Simulation summary

Within r2SCAN+rVV10, Si2CN4 (P63/m) is found to have a rigidity modulus of 65 GPa and a tensile modulus of 173 GPa.
Within r2SCAN, averaged at 300 K, over all directions, Ca4CdO5 (I4/m, tetragonal) is found to have an average effective mass of holes of 2.01 m0.
Within r²SCAN, TaWC2 (P4/mmm) is found to have an rms Fermi velocity of 8.90 10⁵ m/s, an a-axis plasma energy ħω_p of 8.53 eV, an unscreened plasma frequency along b of 8.53 eV and an ωp,c of 8.77 eV.
Within r2SCANh, CdGe2As2Cl2 (P-3m1, trigonal) is found to have a volume per atom of 26 Å^3/atom.
Within r2SCAN+rVV10, Ba2Pr3As4Br (R-3m, rhombohedral) is found to have a bulk modulus B of 52 GPa.
Ni9In7Ga2 (P6/mmm, hexagonal) was studied in r²SCAN, where its 300 K resistivity of 8-nm-wide square nanowires calculated with the r²SCAN functional equals 7.5 μΩ cm.
Within r²SCAN, Ba6Ga2O (P21/c, monoclinic) (remark: the magnetic order is undecided) is found to have a magnetization M of 0.1 Bohr magnetons per atom.
Within r²SCAN, GaPHI (P3m1, trigonal) is found to have a computed Kane energy parameter of the lowest vertical band-to-band transition of 0.51 eV.